DFT results

1. Si3≡Si• dangling bond near the SiO2/Si(001) interface, model 3, 0.8 Å into the Si from interface 2, total charge +1, reaction: Si-H + H in a bond of the channel → bare Si + H2: HISS + transition-state theory with a kT/h prefactor (remark: one path at one site in one model; the H2 is bound to the site; the same calculation in HSE06 missed its lab check) log10 of the ZPE-corrected reverse rate constant in s⁻¹ at 125 °C 8.0, log10 of the ZPE-corrected reverse rate constant in s⁻¹ at 400 °C 10.2
2. α-cristobalite SiO2(101) slab with single (Q3) silanols at a coverage of 4.9 nm⁻², surface O atom (bonded to H and Si, and to Hf of the adsorbate; donating an H bond to Br; 0.3 Å below the adsorbate-free surface's top heavy atom) beside intact adsorbed HfBr4, adsorption density 0.61 nm⁻²: HSE06 ΔSCF on r2SCAN+rVV10 geometries (remark: its lab check passed, but had no case like this) EB(O 1s) (adsorbate-free surface E_vac = 0, calibrated to one experimental line) 539.00 eV, binding energy offset of the oxygen 1s photoemission peak from the substrate's own peak 1.05 eV
3. bare Mo(110), reaction MoO2(acac)2 → C10H13MoO6* + H* (by C-H scission; MoO2(acac)2 = bis(acetylacetonato)dioxomolybdenum) at a full inhibitor layer of butanethiol (bound by BuSH → C4H9S* + ½ H2; 5.9 per nm²), 1.54 nm² cell: r2SCAN+rVV10 (remark: not checked against measurements; from a constrained structure, not a true saddle; the inhibitors move aside, over an unknown barrier) saddle-point energy relative to the isolated reactants 4.09 eV, activation energy from the adsorbed state 4.90 eV, change in transition-state energy due to the inhibitor (inhibited − uninhibited, most favorable site on each) 10.62 eV
4. InGaZnO4 (amorphous), In atom (bonded to 6 O; to 5 O without the defect; 3.35 Å from the defect) at an O vacancy (charge +2; the missing O was bonded to 3 In and 1 Zn; nearest metals Zn at 1.7 Å, In at 2.2 Å, In at 2.3 Å, Ga at 3.1 Å and Ga at 3.3 Å): HSE06 on r2SCAN geometries (remark: such values missed their lab check, which had only other elements; a learned potential made the glass; includes a lasting rearrangement of the glass) C_Q (e²qQ/h) of ¹¹⁵In 218 MHz
5. zincblende SiGe (F-43m, no. 216), zinc at an interstitial site, atomically ordered alloy, net magnetization 0 μB/cell (q = +2), 1 μB/cell (q = +1): HSE trap level Et − Ev (2+/+) 0.15 eV, trap depth Ec − Et (2+/+) 0.94 eV
6. transition state of the gas-phase reaction HfCp2Cl2 + cyclo[NHSiH2NHSiH2] → Hf(cyclo[NSiH2NHSiH2])CpCl2 + CpH, singlet path; second reactant: a molecular model of a silazane ring of two Si; surface modeled: silicon nitride: ωB97X-D3(BJ) absolute value of the imaginary frequency 1189 cm-1, Hirshfeld charge of the first reactant fragment 0.09 e
7. gaseous Ru(CO)(PF3), name: carbonyl(trifluorophosphine)ruthenium: binary-encounter-Bethe (BEB) theory on Hartree-Fock orbitals with an ωB97M-V threshold (remark: not checked against measurements; Hartree-Fock's electronic state may differ from DFT's; a ground state's spin is unsure) electron collisional ionisation rate coefficient in a Maxwellian plasma with kT_e = 2 eV 6.4e-16 m³/s, electron collisional ionisation rate coefficient in a Maxwellian plasma with kT_e = 3 eV 3.7e-15 m³/s, electron collisional ionisation rate coefficient in a Maxwellian plasma with kT_e = 5 eV 1.9e-14 m³/s, electron collisional ionisation rate coefficient in a Maxwellian plasma with kT_e = 10 eV 8.9e-14 m³/s
8. gaseous Fe(PF3)⁻, quartet, anion of: (trifluorophosphine)iron: B2GP-PLYP-D3(BJ)//ωB97X-D3(BJ) (remark: the doublet is spin-contaminated, so the true gap may differ much; spin-contaminated) Eel(doublet) − Eel(quartet) 0.67 eV
9. clean Al(111), C atom (in CF; bonded to F, and to 3 Al of the surface) of reacted CF2 (split into CF (on Al) and F (on Al)), adsorption density 0.91 nm⁻²: RPBE ΔSCF on r2SCAN+rVV10 geometries (remark: its lab check passed, but had no case like this; other products may be lower) binding energy of the C 1s photoemission line (zero at the Fermi level, calibrated using one measured line) 283.67 eV
10. organosilicate glass (SiCOH) with 25% of the bridging O atoms replaced by CH2 (Si32C16O48H32 supercell), one Xe atom, guest stationary in the most stable position of one cell, its centre 3.41 Å from the nearest atom of the empty glass, nearest guest–host pair Xe–H at 3.42 Å: r2SCAN+rVV10 (remark: the glass is a bond-switching model) Bader atomic charge Q(Xe) 0.02 e, Δr_max of the host atoms 0.03 Å, strain energy of the glass network 0.00 eV
11. aqueous conversion of [Ce(C5H7O2)(OH)(H2O)5]⁺ (dodecahedral, doublet, ligand bound by 2 carbonyl O) to [Ce(C5H7O2)(OH)(H2O)5]⁺ (square antiprismatic, doublet, ligand bound by 2 carbonyl O), ligand, in any protonation state: acetylacetonate: ωB97M-V/SMD//B3LYP-D4 with 12 explicit outer waters and a learned potential's vibrations (remark: not checked against measurements; unsure by about 10 kJ/mol) change in standard Gibbs free energy at 25 °C 12.0 kJ/mol
12. [HfF2(H2O)6]²⁺ + F⁻ = [HfF3(H2O)5]⁺ + H2O in aqueous solution: r2SCAN-D4/SMD//B3LYP-D4 with no outer waters (remark: the same calculation in ωB97M-V/SMD missed its lab check; the method's mean absolute error on like measurements is 8.8 log units; a structure keeps a stray imaginary mode) log K for binding at 25 °C 24.8
13. bare Ir(111), N atom (bonded to 2 H and C, and to Ir of the surface) of intact adsorbed aniline, coverage 0.98 per nm²: RPBE ΔSCF on r2SCAN+rVV10 geometries (remark: not checked against measurements) core-level N 1s binding-energy shift (relative to N bonded to 2 H and C in gaseous aniline, after adding the adsorbate-free surface's work function) 0.47 eV
14. clean Ru(0001), reaction Ru(cymene)(chd) → Ru(cymene)* + chd* (Ru(cymene)(chd) = (1,3-cyclohexadiene)(p-cymene)ruthenium) at a full inhibitor layer of butanethiol (bound by BuSH → C4H9S* + ½ H2; 5.7 per nm²), 1.57 nm² slab cell, gas phase at 10 Pa: transition-state theory on rev-vdW-DF2//r2SCAN+rVV10 (remark: not checked against measurements; a surface atom is drawn up, over an unknown barrier; from a constrained structure, not a true saddle; its electronic state is in doubt; the final products' energy is unknown; with estimated vibrations) log10 of the net turnover frequency in s⁻¹ at 150 °C, neglecting competing reactions -97.6, log10 of the net turnover frequency in s⁻¹ at 250 °C, neglecting competing reactions -79.5, log10 of the net turnover frequency in s⁻¹ at 350 °C, neglecting competing reactions -67.2
15. aqueous half-reaction [MoF3(OH)(H2O)2] + e⁻ ⇌ [MoF3(OH)(H2O)2]⁻: ωB97M-V/C-PCM//B3LYP-D4 with no outer waters and a literature proton hydration energy (remark: the same calculation in ωB97M-V/SMD missed its lab check) standard electrode potential relative to the standard hydrogen electrode (SHE) -0.51 V
16. hydroxylated monoclinic HfO2(-111), with 2.3 terminal OH and 2.3 bridging OH per nm², O atom (in C9H24HfN3O3; bonded to O and C, and to Hf of the surface) of the adsorbed product of the step O-Hf(NEtMe)3* + O3 → O-Hf(NEtMe)2(NMeCHMe-OOOH)* (earlier: Hf(NEtMe)4 binds at O-H and loses NEtMe as HNEtMe), coverage 0.76 per nm²: HSE06 ΔSCF on r2SCAN+rVV10 geometries (remark: its lab check passed, but had no case like this; the product may have lower forms; less sure, as electrons probably drifted into a level that the hole pulls down) EB(O 1s) (adsorbate-free surface E_vac = 0, calibrated to one experimental line) 538.61 eV, binding energy offset of the oxygen 1s photoemission peak from the substrate's own peak 3.41 eV
17. Hf/C co-substituted wurtzite AlN (4.17% of cation sites Hf, 4.17% of anion sites C), stress-free, Al46Hf2C2N46 SQS supercell, one configuration: LDA c-axis longitudinal speed of sound under open-circuit conditions 10.09 km s⁻¹
18. HfSb (P213, no. 198), structure optimized with r2SCAN: PBEsol + Boltzmann transport with a constant relaxation time (remark: the same calculation in r2SCAN missed its lab check on Hall coefficients for a constant mean free path; the mean Hall coefficient's sign depends on the scattering that is assumed) ordinary Hall coefficient R0 in the weak-field limit at 295 K (negative for electron-like carriers) -0.610 ×10⁻¹⁰ m³/C
19. reaction RhCp(CO)2* → Rh(cyclo[CCHCHCHCH])(CO)2* + H* on Si-terminated MnP-type RhSi(011) (axes b < a < c): optB88-vdW//rev-vdW-DF2 (remark: the same calculation in rev-vdW-DF2 missed its lab check) reaction barrier measured from the adsorbed reactant 1.45 eV, transition-state energy relative to the gas-phase reactant -0.56 eV
20. pseudomorphic Pd film on Cu(100): rev-vdW-DF2 (remark: the same calculation in r2SCAN+rVV10 missed its lab check on wetting) energy per atom to add ML 1, referenced to strain-free bulk metal (negative if wetting) -0.02 eV, layer-resolved formation energy per atom, ML 2, relative to unstrained bulk metal 0.16 eV, layer-resolved formation energy per atom, ML 3, relative to unstrained bulk metal 0.13 eV, areal energy cost of depositing the first monolayer from the bulk metal (negative if favorable) -0.06 J/m^2, average energy per atom to desorb the whole first monolayer as free atoms 4.05 eV, energy cost per atom of placing the first monolayer in the second layer, with the substrate's top layer above it -0.02 eV
21. gaseous SO2Cl, name: chlorodioxosulfur: ωB97M-V//ωB97X-D3(BJ) (remark: not checked against measurements) IE_v 11.05 eV, adiabatic ionisation potential (AIP) 9.90 eV, vertical electron affinity EA_v 3.19 eV, vertical detachment energy of the anion 4.67 eV
22. am-Al2O3 with a surface OH concentration of 7.2 per nm², C atom (bonded to 3 H and Si; one of 3 alike) of intact adsorbed SiMe3(OH), adsorption density 0.90 nm⁻²: r2SCAN ΔSCF on r2SCAN+rVV10 geometries (remark: not checked against measurements; one small patch, and a learned potential made the glass; the surface is metastable, as it has a lower form) core-level C 1s binding-energy shift (relative to C bonded to 3 H and Si in gaseous SiMe3(OH)) 0.23 eV, initial-state part of the C 1s shift (relative to C bonded to 3 H and Si in gaseous SiMe3(OH)) 1.10 eV, final-state (screening) part of the C 1s shift (relative to C bonded to 3 H and Si in gaseous SiMe3(OH)) -0.87 eV
23. In-Ga-Zn oxide (amorphous, 2:2:1 metal atomic ratio), O atom (bonded to 2 In and 1 Ga at 1.82 to 2.11 Å), defect-free quenched configuration #4: LAK on r2SCAN geometries (remark: such values missed their lab check; a learned potential made the glass) ¹⁷O quadrupolar coupling constant C_Q 4.12 MHz
24. amorphous Si3N4 with 4.3 × 10¹⁴ F/cm² and 4.3 × 10¹⁴ NH/cm², etch step F2(g) → F (on a further H) + F (on a further N), with the surface's N-H parted, which frees HF (the first reaction of F2 near the Si-N back bond of (*N)SiF3; once the site has reacted with 2 HF), at a site with one Si that starts bonded to F at 1.57, F at 1.58, F at 1.58 and N at 1.67 Å, 1.16 nm² cell: r2SCAN+rVV10 (remark: its edge-sharing tetrahedra may be unusually reactive; one patch of a glass that a learned potential made; one site of one small amorphous model; the surface is metastable, as it has a lower form) zero-point term in the energy of reaction, referenced to the separated reactants 0.06 eV